Computed values

- CoNi$_3$Mn$_4$ in Im-3m: AM05 (remark: doubtful: it includes the strain energy of another functional's geometry) NiMn–CoMn mixing energy (Pm-3m endmembers as reference) -1.549 meV/atom
- Co$_3$NiMn$_4$ in Im-3m: rMS-RPBEl (remark: doubtful: it includes the strain energy of another functional's geometry) NiMn–CoMn mixing energy (Pm-3m endmembers as reference) -3.081 meV/atom